Calculated properties

| Compound | Case | Method | Remark | Result |
|---|---|---|---|---|
| orthorhombic Hf0.5Zr0.5O2 between TiN(111) electrodes with 5.6 more O per nm² | Hf atom (bonded to 6 O at 2.05 to 2.40 Å and 1 N at 2.09 Å; 2.1 Å from the defect's centre; 2.8 Å into the orthorhombic Hf0.5Zr0.5O2 from the electrode's outer plane that the polarization points towards) at an O vacancy (1.5 Å outside the electrode's outer plane that the polarization points towards) in a stack | r2SCAN ΔSCF | atoms' shifts narrowly missed their lab check; one small model of the interface; the oxide has a head-to-head domain wall; includes a wider rearrangement of the stack; atoms move off their sites; without the defect, a final state screened by an electron from the metal, up to 1 eV under the poorly screened one; a final state screened by an electron from the metal, up to 1 eV under the poorly screened one; the frozen core made Hf's shifts 21% too large in test molecules | change in the same atom's Hf 4f binding energy on introducing the defect -0.52 eV |
| m-HfO₂(001)/a-SiO₂ heterostructure | Hf atom (bonded to 5 O at 1.94 to 2.21 Å; 2.7 Å from the defect's centre; 1.3 Å into the monoclinic HfO2 from the interface) at interstitial H (charge +1; 0.5 Å into the amorphous SiO2 from the interface) in a stack | HSE06 ΔSCF | atoms' shifts narrowly missed their lab check; one small model of the interface; the frozen core made Hf's shifts 21% too large in test molecules | ΔE_B(Hf 4f) relative to the average inside defect-free monoclinic HfO₂ 1.08 eV |